Simulation summary

crystal & symmetry & functional & result \\
\hline
Mg2Ni3O8 & P63mc, No. 186 & r2SCAN+U & energy of formation -1.42 eV per atom \\
ZrOF2 & Pnna & r2SCAN & calculated least direct gap 5.23 eV \\